ScHf4N6 (space group Cmcm)
functional: r²SCAN
modulus of rigidity: 124 GPa
elastic modulus (E): 316 GPa